crystal	case	theory	bond order (Wiberg) of the Hf–N linkage to the departing fragment	charge of the central Hf in Knizia's intrinsic atomic orbital scheme [e]	q_IAO(leaving N) [e]	bond order (Wiberg) of the new Hf–O linkage
wet-etch intermediate for breaking the Hf-N bond of HfF₃-NH₂ (cluster model for the oxidised surface of Hf nitride) with aqueous HF	3 further explicit waters, etchant at 1 mol/L, a path on which the metal first binds the new group; at this point: with the bond whole and a new group other than water on the metal	ωB97M-V/SMD//B3LYP-D4	0.35	1.90	-0.81	0.40